Simulation summary

a shorted capacitor of polar (Pca21) Hf0.5Zr0.5O2 (001) between RuAl(110) electrodes, 8 cation planes thick, ordered alloy, CsCl-type RuAl strained to fit the film, abrupt single-domain model, polarization counted from cubic fluorite, with 1 O added for each outermost cation at its top interface, polarized toward the top interface
functional: PBEsol with a finer k-mesh on r2SCAN+rVV10 geometries
remark: not checked against measurements; includes any change in the interface's reconstruction
energy change from the stoichiometric interface (relative to O2 at 0 K, uncorrected): -3.60 eV per O added